Simulation summary

restructured bare (0001)-oriented beta-Si3N4 surface after exchanging 2.0 × 10¹⁴ N atoms/cm² for 3 Cl apiece, periodic surface cell, 1.50 nm² in area
functional: HSE06//r2SCAN+rVV10
remark: a rebuilt layer, which a real surface needn't reach
energy of the highest occupied electronic state in the slab's upper half, with the vacuum level at zero: -7.67 eV
local LUMO energy in the slab's upper half (vacuum level as zero): -1.80 eV

gas-phase SiH2Cl2 activation by RhCl(PF3) through oxidative addition to yield RhH(SiHCl2)Cl(PF3)
functional: ωB97M-V//ωB97X-D3(BJ)
remark: this method missed its lab check on transition metals' reaction enthalpies
molar reaction enthalpy Δ_rH at T = 298 K: -176.7 kJ mol⁻¹
reaction Gibbs energy Δ_rG at 100 °C and 1 bar: -109.2 kJ mol⁻¹
reaction Gibbs energy Δ_rG at 200 °C and 1 bar: -90.4 kJ mol⁻¹
reaction Gibbs energy Δ_rG at 300 °C and 1 bar: -71.7 kJ mol⁻¹
reaction Gibbs energy Δ_rG at 400 °C and 1 bar: -53.1 kJ mol⁻¹

the gas-phase reaction WF3Cl3 → WF3Cl2 + Cl
functional: a collision-limit estimate on CCSD(T)//PBE0-D3(BJ)
remark: not checked against measurements
log10(k∞,max/s⁻¹) at 200 °C: -9.8
log10(k∞,max/s⁻¹) at 300 °C: -5.0
log10(k∞,max/s⁻¹) at 400 °C: -1.7

Si-substituted GaN (P63mc, Ga-site dopant fraction 2.78%, dopant concentration 1.2×10²¹ cm⁻³), periodic dopants in the neutral charge state, lattice vectors of the r2SCAN-relaxed undoped host, spin-orbit effects omitted
functional: LAK on r2SCAN geometries
remark: not checked against measurements
Fermi velocity relative to that of the undoped band, corrected for supercell zone folding: 0.99
spectral weight of the unfolded band at the Fermi surface: 98 %
projection of the band onto Si atoms at the Fermi surface: 0.8 %
pre-doping band weight on the replaced atom at E_F: 1.0 %

non-crystalline InGaZnO4, Zn atom (neighbours O at 1.99, 2.01, 2.08 and 2.08 Å; nearest metal Ga at 2.86 Å; 2.27 Å from the defect) at an O vacancy (charge +2; the missing O was bonded to 1 Ga and 2 Zn; nearest metals Zn at 2.3 Å, Zn at 3.0 Å, Ga at 3.4 Å, Zn at 3.5 Å and Ga at 3.6 Å)
functional: LAK on r2SCAN geometries
remark: such values missed their lab check; a learned potential made the glass; includes a lasting rearrangement of the glass
⁶⁷Zn quadrupolar coupling constant C_Q: -17.5 MHz
asymmetry η_Q of the quadrupole coupling tensor: 0.54

the gas-phase reaction AlCl(OH)2 → AlCl(OH) + OH
functional: a collision-limit estimate on CCSD(T)//PBE0-D3(BJ)
remark: not checked against measurements
log10(k∞,max/s⁻¹) at 200 °C: -41.1
log10(k∞,max/s⁻¹) at 300 °C: -30.8
log10(k∞,max/s⁻¹) at 400 °C: -23.6

isolated F⁰–Ta⁰ atom pair, vs. E_cm, classical scattering on the repulsive part of V(r), lowest state found
functional: scalar-relativistic ωB97M-V
remark: not checked against measurements
σ_MT(E = 100 eV): 2.90 Å²
σ_MT(E = 300 eV): 1.81 Å²
σ_MT(E = 1000 eV): 0.964 Å²
σ_MT(E = 3000 eV): 0.476 Å²

three-step thermal Rh ALD on Rh(111) (cyclopentadienylbis(ethylene)rhodium(I), then O2, then NH3), doses: 10 Pa for 2 s then 100 Pa for 10 s then 100 Pa for 10 s, with 5 s purges
functional: a mean-field microkinetic model on optB88-vdW//rev-vdW-DF2 (worse than guessing on published processes)
remark: this model missed its lab check; the model has no sink for the precursor's carbon, so any that stays limits growth
ALD window start temperature (temperature scan 50 to 400 °C): 125 °C

reaction Pt(CH3)2(cod)(g) + SiH4(g) → PtSi(s) + 5 C2H2(g) + 6 H2(g), cod: 1,5-cyclooctadiene
functional: CCSD(T) with measured sublimation enthalpies and rev-vdW-DF2's formation energy of the solid
change in enthalpy on reaction, ΔH, at 298 K: 8.99 eV

bixbyite In2O3 (Ia-3), vacancy on In's site, S6-symmetric In site, charge -3, no free-carrier scattering, 1e20 defects/cm³
functional: PBEsol (partly with r2SCAN force constants) + T-matrix and Boltzmann transport
remark: the same calculation in r2SCAN missed its lab check on dopants that give free carriers; the defect's scattering is probably a little low; a lower structure may have been missed; this charge state may not be the stable one
suppression of the phonon thermal conductivity at 300 K: 32 %
increase in inverse thermal conductivity at 300 K: 36 m K/kW

Sc substituting for Al at the coincidence interface of Al3Sc(111) with Ta-terminated WC-type TaN(0001), one antisite atom per 0.87 nm², matched at 1:4 surface cells, rotated by 0°, TaN strained by -1.6% and -1.6%
functional: GGA-PBEsol
remark: the same calculation in r2SCAN missed its lab check; an idealized interface, with no sites tried inside the TaN; the conductor would break within itself first
work-of-separation change per antisite atom, Rice–Wang, Al3Sc fracture surface (embrittling if negative): -0.61 eV

an adatom of Ti on the S face on free-standing monolayer MoSSe (Janus 2H)
functional: HSE
remark: not checked against measurements
formation energy in the 0 charge state from hcp Ti: 1.61 eV